Calculated properties

Formula  Symmetry  Method  Remark  Energy of mixing from RhAsS and RhAsSe in the P213 structure [meV/atom]
ordered RhAsSe0.25S0.75  #146  LDA  doubtful: it includes the strain energy of another functional's geometry  9.513